With DFT-r2SCAN, we obtain for a neutral vacancy on the oxygen sublattice (4-fold site) in Ag2In2GeO6 (space group C2/m, no. 12) (supercell of 33 atoms) a mean outward shift of the defect site's first shell of neighbours of -0.172 Å and a largest shift of a host atom of 0.582 Å.

Calculations on a neutral vacancy on the hafnium sublattice (13-fold site) in Hf6PtIn2 (space group P-62m, no. 189) (supercell of 27 atoms) with DFT-r2SCAN yield a mean outward shift of the defect site's first shell of neighbours of -0.010 Å and a largest shift of a host atom of 0.228 Å.

With DFT-r2SCAN, we obtain for a neutral ruthenium antisite on the platinum site in WRu2Pt (space group P4/mmm, no. 123) (supercell of 32 atoms) a mean outward shift of the defect site's first shell of neighbours of -0.018 Å and a largest shift of a host atom of 0.047 Å.

Calculations on a neutral vacancy on the fluorine sublattice (site 6 of 6) in Ag3SbF12 (space group P-1, no. 2) (supercell of 32 atoms) with DFT-PBEsol yield a mean outward shift of the defect site's first shell of neighbours of 0.307 Å and a largest shift of a host atom of 1.414 Å.

With DFT-r2SCAN, we obtain for a neutral Sc vacancy (site 2 of 2) in Ba4Sc3O10 (space group I4/mmm) (34-atom cell) a mean outward shift of the defect site's first shell of neighbours of 0.103 Å and a largest shift of a host atom of 0.303 Å.

With DFT-r2SCAN, we obtain for a neutral niobium antisite on the zirconium site in ZrNb5N6 (space group R32, no. 155) (supercell of 48 atoms) a mean outward shift of the defect site's first shell of neighbours of -0.041 Å and a largest shift of a host atom of 0.041 Å.

Calculations on a neutral vacancy on the silicon sublattice in YNi2SiP (space group I4mm, no. 107) (supercell of 25 atoms) with DFT-r2SCAN yield a mean outward shift of the defect site's first shell of neighbours of 0.052 Å and a largest shift of a host atom of 0.061 Å.

Calculations on a neutral Pt vacancy (site 4 of 4) in YPt9Ga2 (space group P4/mmm) (24-atom cell) with DFT-r2SCAN yield a mean outward shift of the defect site's first shell of neighbours of -0.070 Å and a largest shift of a host atom of 0.325 Å.

With DFT-HSE06, we obtain for a neutral vacancy on the iodine sublattice (3-fold site) in tetragonal Rb2TeI6 (supercell of 36 atoms) a mean outward shift of the defect site's first shell of neighbours of -0.245 Å and a largest shift of a host atom of 0.453 Å.

With DFT-r2SCAN, we obtain for a neutral vacancy on the cadmium sublattice (site 3 of 8) in ordered CdS0.5Se0.125Te0.375 (space group P1, no. 1) (supercell of 32 atoms) a mean outward shift of the defect site's first shell of neighbours of -0.323 Å and a largest shift of a host atom of 0.510 Å.

Calculations on a neutral vacancy on the barium sublattice in BaSrNCl (space group R3m, no. 160) (supercell of 28 atoms) with DFT-HSE06 yield a mean outward shift of the defect site's first shell of neighbours of 0.284 Å and a largest shift of a host atom of 0.306 Å.

With DFT-r2SCAN, we obtain for a neutral vacancy on the nitrogen sublattice in Ca3N (space group P63/mcm, no. 193) (supercell of 24 atoms) a mean outward shift of the defect site's first shell of neighbours of 0.192 Å and a largest shift of a host atom of 0.193 Å.

Calculations on a neutral magnesium antisite on the indium site (site 1 of 2) in Mg3In2SnO8 (space group Cm, no. 8) (supercell of 28 atoms) with DFT-r2SCAN yield a mean outward shift of the defect site's first shell of neighbours of -0.008 Å and a largest shift of a host atom of 0.076 Å.

Calculations on a neutral vacancy on the oxygen sublattice in NaLuPd6O8 (space group Pm-3, no. 200) (supercell of 32 atoms) with DFT-r2SCAN yield a mean outward shift of the defect site's first shell of neighbours of -0.216 Å and a largest shift of a host atom of 0.219 Å.

Calculations on a neutral vacancy on the silicon sublattice in RuPd5GeSi2 (space group Amm2, no. 38) (supercell of 36 atoms) with DFT-r2SCAN yield a mean outward shift of the defect site's first shell of neighbours of 0.002 Å and a largest shift of a host atom of 0.717 Å.

With DFT-r2SCAN, we obtain for a neutral vacancy on the strontium sublattice in Sr2Ir5Ge4 (space group Fmmm, no. 69) (supercell of 33 atoms) a mean outward shift of the defect site's first shell of neighbours of -0.045 Å and a largest shift of a host atom of 0.351 Å.

Calculations on a neutral Pd vacancy (next to 8 Pd and 4 Ti) in TiMnPd6 (space group P4/mmm) (32-atom cell) with DFT-r2SCAN yield a mean outward shift of the defect site's first shell of neighbours of -0.057 Å and a largest shift of a host atom of 0.079 Å.

With DFT-r2SCAN, we obtain for a neutral vacancy on the manganese sublattice in Mn2ZnC (space group P63/mmc, no. 194) (supercell of 32 atoms) a mean outward shift of the defect site's first shell of neighbours of 0.047 Å and a largest shift of a host atom of 0.100 Å.

With DFT-r2SCAN, we obtain for a neutral aluminum antisite on the indium site in InGa2Al3P6 (space group P3m1, no. 156) (supercell of 48 atoms) a mean outward shift of the defect site's first shell of neighbours of -0.131 Å and a largest shift of a host atom of 0.161 Å.

Calculations on a neutral vacancy on the cobalt sublattice (site 1 of 4) in Ta2NbMoCo8 (space group P3m1, no. 156) (supercell of 36 atoms) with DFT-PBEsol yield a mean outward shift of the defect site's first shell of neighbours of -0.101 Å and a largest shift of a host atom of 0.147 Å.

With DFT-r2SCAN, we obtain for a neutral vacancy on the silicon sublattice (site 1 of 2) in TiSi3C4 (space group Amm2, no. 38) (supercell of 64 atoms) a mean outward shift of the defect site's first shell of neighbours of -0.782 Å and a largest shift of a host atom of 2.353 Å.

Calculations on a neutral bismuth antisite on the magnesium site in MgBi2 (space group C2/m, no. 12) (supercell of 36 atoms) with DFT-r2SCAN (remark: doubtful: the cells may differ in a second way, such as a distortion that only some of them made, so their differences needn't come from the stated change) yield a mean outward shift of the defect site's first shell of neighbours of 0.123 Å and a largest shift of a host atom of 0.547 Å.

With DFT-r2SCAN, we obtain for a neutral platinum antisite on the molybdenum site in MoPt7 (space group I4/mmm, no. 139) (supercell of 40 atoms) a mean outward shift of the defect site's first shell of neighbours of 0.042 Å and a largest shift of a host atom of 0.057 Å.

Calculations on a neutral Al vacancy in θ-Al2Cu (space group I4/mcm) (24-atom cell) with DFT-r2SCAN yield a mean outward shift of the defect site's first shell of neighbours of -0.022 Å and a largest shift of a host atom of 0.131 Å.